We ran LDA on r2SCAN+rVV10 geometries on a free-standing HfO<sub>2</sub> slab (parent phase: polar orthorhombic Pca21, orientation: (111), cation layers: 6) (polar axis c, OH⁻ and H⁺ added on the positive and negative faces (1 × each), co-doped 2 Y for Hf and 1 O vacancy per 45 Å² cell, dopants in the negative face's top cation layer) (remark: the same calculation in r2SCAN+rVV10 missed its lab check; includes a lasting rearrangement of the host) and found that its energy of segregation from the film centre (negative if exothermic) is -0.798 eV per Y. We ran PBEsol on r2SCAN+rVV10 geometries on a free-standing (111)-cut slab of CaF₂-type CeO<sub>2</sub> (Fm-3m) containing 6 cation planes (p(1×2), clean surfaces, 2 Y on Ce sites plus 1 O vacancy per 102 Å², dopants one cation layer below the surface) (remark: the same calculation in r2SCAN+rVV10 missed its lab check) and found that its energy of segregation from the film centre (negative if exothermic) is -0.115 eV per Y. When a free-standing (001) film of 6 cation layers cut from polar orthorhombic (Pca21) Hf0.5Zr0.5O2 (polar axis c, Hf and Zr in alternate planes, 1×2 cell, with 2 × (OH⁻ added on the positive face and H⁺ added on the negative face), doped with 1 Y for Hf and 1 interstitial H per 53 Å² cell, dopants in the outermost cation layer at the polarization's positive face) is calculated with r2SCAN+rVV10 (remark: this method missed its lab check; includes a lasting rearrangement of the host), the energy of segregation from the film centre (negative if exothermic) is -1.182 eV per Y. We ran r2SCAN+rVV10 on an unsupported 6-cation-layer ZrO<sub>2</sub> (-111) slab cleaved from the monoclinic P21/c phase (both faces carrying 2 H<sub>2</sub>O each, Y-doped (2 Y for Zr, 1 V_O) per 44 Å² cell, dopants just beneath the outermost cation layer) (remark: this method missed its lab check) and found that its energy of segregation from the film centre (negative if exothermic) is -0.209 eV per Y.